Computed values

With r2SCAN, we obtain for the Al₃GaO₆(112̄0) surface in No. 148 (9.8 Å film) a surface energy of 1.7 J/m2.